Q: What does PET-OMAD-S (machine-learned potential) give for Y6Cu6Te2Se (P-62m)?
A: The shear modulus (VRH average) is 25.55 GPa, the polycrystalline Young's modulus (Hill) is 68.52 GPa, the maximum phonon frequency at Γ (simulation cell) is 259.1 cm-1, the energy of mixing ΔE_mix (reference states: Y₂Cu₂Te and Y₂Cu₂Se, both in space group P-6m2) is 4.004 meV atom⁻¹, the Hill-averaged Poisson ratio is 0.341 and the polycrystalline longitudinal elastic wave velocity v_l is 4.096 km/s.

Q: What does r²SCAN+D3(BJ)-ATM give for a neutral copper vacancy defect (4-fold site) in Cu₄La₃P₄ (Immm) (33-atom cell, from the pure elements) (remark: doubtful: it includes the strain energy of another functional's geometry)?
A: The formation energy is 0.1 eV.